- Cd$_{2}$CuGaS$_{4}$ [Cm, no. 8], Ge substituting for Ga (Ge$_{Ga}$), 1 of 4 replaced: r²SCAN a-axis length 14.59 Å, cell length b 3.991 Å, length of lattice vector c 6.791 Å, average bond length at the dopant site (4 nearest neighbors) 2.452 Å, per-atom volume change ΔV/V$_{0}$ 1.004 %
- AuCu$_{2}$Sn$_{3}$ [R$\bar{3}$c, no. 167]: r²SCAN a-axis length 7.331 Å, length of lattice vector c 15.55 Å